Computed values

| compound | symmetry | case | functional | remark | result |
|---|---|---|---|---|---|
| HfZn2Ge | No. 123 | - | PBEsol | - | electronic DOS in a window of about ±0.4 eV centered on the Fermi energy 0.352 states/eV per atom |
| Hf3Nb5C5N3 | No. 38 | - | PBE | - | formation energy -1.01 eV/atom |
| In3AlGa2S3Se3 | - | sheet | PBE0@PBE | doubtful | electron affinity (EA) 3.20 eV |
| MgCdO2 | No. 123 | - | PBEsol | - | Debye temperature (elastic) 506.0 K |
| cubic perovskite BaMnO3 | - | neutral O self-interstitial (O_i), 40-atom cell | PBEsol | - | maximum atomic displacement in the host lattice 0.672 angstrom |
| Ni2P2S3Te3 | No. 8 | - | rev-vdW-DF2 | - | formation energy -0.14 eV/atom |
| EuZn2P2(11-20) surface | No. 164 | 6.0 Å film | MACE-MPA-0 (machine-learned potential) | - | γ_surf 0.82 J/m² |
| PdSe(10-10) surface | No. 194 | 9.9 Å film | PBEsol | - | work function 5.23 eV |
| HfTiN2(110) surface | No. 123 | 4.4 Å film | PBE | - | electronic DOS in a window of about ±0.2 eV centered on the Fermi energy 0.539 states/eV per atom |
| PbF2 | Fm-3m | Ba substituting for Pb, 1 in 8 | AM05 | doubtful: it includes the strain energy of another functional's geometry | energy of substitution -4.54 eV |
| Sn2Ge3 | No. 8 | Sb substitutional on Ge (Sb_Ge) (site 5 of 6), 8.33% Sb | PBEsol | - | electronic DOS in a window of about ±0.4 eV centered on the Fermi energy 0.169 states/eV per atom |
| As3P | No. 166 | - | PBE+D3(BJ) | - | polycrystalline shear modulus in the Voigt-Reuss-Hill approximation 43.17 GPa; Young's modulus (Voigt–Reuss–Hill average) 103.5 GPa; c11 150.4 GPa; c12 42.76 GPa; c13 31.47 GPa; c33 59.84 GPa |